DFT results

Crystal & Symmetry & Functional & Elastic constant C44 [GPa] & Poisson's ratio (Hill average) & Longitudinal speed of sound in a polycrystal [km/s] & Transverse speed of sound in a polycrystal [km/s] & Elastic Debye temperature [K] \\
\hline
NbCo3Ti2 & P4/mmm & MACE-MPA-0 (machine-learned potential) & 55.87 & 0.380 & 5.648 & 2.488 & 350.6 \\